According to r2SCAN meta-GGA, a free-standing [110] NW (diameter 1.57 nm) of Cu (Fm-3m) (longitudinal transport at 300 K, 43 atoms per period) (remark: not checked against measurements) has a ballistic conductance (Fermi level shifted by -0.2 eV) of 27.1 G₀, a ballistic conductance (Fermi level shifted by -0.1 eV) of 27.6 G₀, a ballistic conductance (Fermi level shifted by +0.1 eV) of 28.9 G₀ and a ballistic conductance (Fermi level shifted by +0.2 eV) of 28.5 G₀.